DFT results

transition-state theory on r2SCAN+rVV10 predicts that TiCl4 adsorbed on a full inhibitor layer of bis(dimethylamino)dimethylsilane (bound by SiMe2(NMe2)2 + H* → SiC4H12N* + C2H7N; 2.1 per nm²), less one molecule per cell, on OH-terminated amorphous SiO2 (4.1 OH nm⁻²) (surface cell area 1.45 nm²) (remark: not checked against measurements; one patch of a glass that a learned potential made; the reference layer relaxed to a lower form; the slab has a lower form; with estimated vibrations) has an Arrhenius activation energy E_a,des for desorption of the intact molecule, T = 250 °C of 0.57 eV, a log10 of the pre-exponential for desorption of the adsorbed molecule without reaction, in s⁻¹, at 250 °C of 17.0, a 150 °C rate constant for desorption as the intact molecule, as log10(k/s⁻¹) of 10.2, a 250 °C rate constant for desorption as the intact molecule, as log10(k/s⁻¹) of 11.5 and a 350 °C rate constant for desorption as the intact molecule, as log10(k/s⁻¹) of 12.4.